polar orthorhombic (Pca21) Hf0.5Zr0.5O2 with Sr on 6.25% of the cation sites and Ta on 12.5% of the cation sites, mechanically free, single Hf13Zr13Ta4Sr2O64 SQS, monodomain, long axis as 1, polarization as 3, sign of P taken from the fluorite reference by DFT-PBEsol (remark: not checked against measurements) → piezoelectric stress coefficient e33 -1.12 C m⁻², piezoelectric stress coefficient e31 -1.84 C m⁻², piezoelectric stress coefficient e32 -1.80 C m⁻², piezoelectric stress coefficient e15 -0.14 C m⁻², piezoelectric stress coefficient e24 0.97 C m⁻²
polar orthorhombic (Pca21) Hf0.5Zr0.5O2 with Sr on 6.25% of the cation sites and Nb on 12.5% of the cation sites, mechanically free, single Hf13Zr13Nb4Sr2O64 SQS, monodomain, long axis as 1, polarization as 3, sign of P taken from the fluorite reference by r2SCAN+rVV10 (remark: not checked against measurements) → piezoelectric stress coefficient e33 -1.26 C m⁻², piezoelectric stress coefficient e31 -2.17 C m⁻², piezoelectric stress coefficient e32 -2.13 C m⁻², piezoelectric stress coefficient e15 -0.16 C m⁻², piezoelectric stress coefficient e24 0.98 C m⁻²
wurtzite ZnS doped with 33.3% Mg on the cation sites, 0 GPa, Zn32Mg16S48 quasirandom supercell, single configuration, one polar domain by DFT (LDA) (remark: not checked against measurements) → piezoelectric stress coefficient e33 0.38 C m⁻², piezoelectric stress coefficient e31 -0.22 C m⁻², piezoelectric stress coefficient e15 -0.16 C m⁻², piezoelectric stress constant e31,f of a clamped thin film -0.37 C m⁻²
Ca-doped polar orthorhombic ZrO2 (Pca2₁) with Ca on 6.25% of cation sites and charge-compensating vacancies on 3.12% of O sites, (111) layer strained biaxially by 0%, random alloy modelled by a single Zr30Ca2O62 SQS, no domain walls, long axis as 1 and polarization direction as 3, fluorite taken as the nonpolar reference by DFT-PBEsol (remark: not checked against measurements; the polar phase is strongly distorted) → piezoelectric stress coefficient e33 0.28 C m⁻², piezoelectric stress coefficient e31 0.84 C m⁻², piezoelectric stress coefficient e32 -0.83 C m⁻², piezoelectric stress coefficient e15 0.17 C m⁻², piezoelectric stress coefficient e24 0.88 C m⁻²
Pca2₁ ZrO2 with 6.25% Al on cation sites and 3.12% Cl on anion sites, mechanically free, single Zr30Al2O62Cl2 SQS, monodomain, long axis as 1, polarization as 3, sign of P taken from the fluorite reference by r2SCAN+rVV10 (remark: not checked against measurements) → piezoelectric stress coefficient e33 -1.99 C m⁻², piezoelectric stress coefficient e31 -2.59 C m⁻², piezoelectric stress coefficient e32 -2.38 C m⁻², piezoelectric stress coefficient e15 -0.42 C m⁻², piezoelectric stress coefficient e24 0.56 C m⁻²
Tb-doped polar orthorhombic HfO2 (Pca2₁) with Tb on 18.8% of cation sites and charge-compensating vacancies on 4.69% of O sites, mechanically free, single Hf26Tb6O61 SQS, monodomain, long axis as 1, polarization as 3, sign of P taken from the fluorite reference by DFT (r2SCAN) (remark: not checked against measurements; the polar phase is strongly distorted) → piezoelectric stress coefficient e33 -0.76 C m⁻², piezoelectric stress coefficient e31 -0.19 C m⁻², piezoelectric stress coefficient e32 -0.76 C m⁻², piezoelectric stress coefficient e15 0.20 C m⁻², piezoelectric stress coefficient e24 0.44 C m⁻²
wurtzite Zn0.67Mg0.33O doped with 16.7% Sr on the cation sites, 0 GPa, Zn24Mg16Sr8O48 quasirandom supercell, single configuration, one polar domain by DFT (LDA) (remark: not checked against measurements) → piezoelectric stress coefficient e33 1.48 C m⁻², piezoelectric stress coefficient e31 -0.61 C m⁻², piezoelectric stress coefficient e15 -0.55 C m⁻², piezoelectric stress constant e31,f of a clamped thin film -1.48 C m⁻²
wurtzite GaN with Ca on 12.5% of the cation sites and Ge on 12.5% of the cation sites, stress-free, one quasi-random Ga36Ca6Ge6N48 cell, single domain by hybrid DFT (HSE06) (remark: not checked against measurements) → piezoelectric stress coefficient e33 0.83 C m⁻², piezoelectric stress coefficient e31 -0.38 C m⁻², piezoelectric stress coefficient e15 -0.30 C m⁻², piezoelectric stress constant e31,f of a clamped thin film -0.64 C m⁻²